W2OsB in Pnma by DFT (PBE) -> enthalpy of formation -0.12 eV per atom
tricalcium dinitride (Ca3N2) in R-3c by r2SCAN meta-GGA -> enthalpy of formation -0.94 eV per atom; vs expt.: Ca3N2 (Ia-3): formation enthalpy = -0.895 eV/atom
LiMo2O4 in P21 by r2SCAN+U -> enthalpy of formation -2.04 eV per atom
barite-type caesium perchlorate by r2SCAN meta-GGA -> enthalpy of formation -0.75 eV per atom; vs expt.: formation enthalpy = -437.2 kJ/mol (rhomb, 298 K)
LiTlMoO4 in Cm by r2SCAN meta-GGA -> enthalpy of formation -2.00 eV per atom
Ba2LaTaAs5 in P21/m by r2SCAN meta-GGA -> enthalpy of formation -1.15 eV per atom
SrIrAs in P213 by r2SCAN meta-GGA -> enthalpy of formation -0.90 eV per atom
LuPd2Si in Pnma by DFT (PBE) -> enthalpy of formation -0.96 eV per atom